Simulation summary

At the PBEsol level, the (100) face of PrFeSi [P4/nmm] (d_slab = 4.0 Å) (remark: doubtful) shows a near-Fermi-level density of states (DOS, window half-width ≈ 0.2 eV) of 1.995 states/eV per atom, a spin polarisation near the Fermi level of 92.94 % and a maximum atom-resolved spin moment of 1.629 μ_B.

At the r2SCAN level, Sn2Ge3SiN8 [Imm2] shows a lattice parameter a of 5.952 angstrom, a b lattice parameter of 5.989 angstrom and a c-axis lattice parameter of 8.419 angstrom.

According to PBEsol, a Hf_Pt center in moncheite (platinum ditelluride) (1 in every 9 substituted) has a lattice parameter a of 4.013 angstrom, a c-axis lattice parameter of 5.404 angstrom, an average nearest-neighbor distance at the 6-coordinate dopant site of 2.817 angstrom and a change in cell volume per atom of 3.037 %.

At the HSE06 level, a neutral H_i center in Zr5C3N2 [R-3m] (40-atom supercell, referenced to the pure elements) (remark: doubtful: it includes the strain energy of another functional's geometry) shows a formation energy E_f of 1.1 eV.